Compound, Symmetry, Case, Method, Remark, Result
Pd2Te2IBr3, #6, -, rev-vdW-DF2, -, volume 28.2 Å³ per atom
CdHg2Zn2S5, #160, -, PBEsol, without LO-TO splitting, highest-frequency Γ mode without LO–TO splitting 329 cm-1
beta-tellurium(VI) oxide, -, 6 GPa, PBEsol, -, Voigt–Reuss–Hill shear modulus 108.2 GPa; isotropic Young's modulus in the Voigt–Reuss–Hill (VRH) scheme 254.5 GPa; c11 239.0 GPa; c12 9.54 GPa; c13 110.2 GPa; c33 303.7 GPa
Sc3Cu2, #139, 4 GPa, SOGGA11, -, electronic density of states near the Fermi level (within about 0.2 eV) 1.198 states/eV per atom